Calculated properties

formula; case; method; remark; EA [eV]
CdMnCl4; two-dimensional (2D) nanosheet, +1% in-plane uniaxial strain perpendicular to the shortest lattice vector; PBE+U; -; 3.6
MnPS3; sheet; GGA-PBEsol; not the ground state; 5.3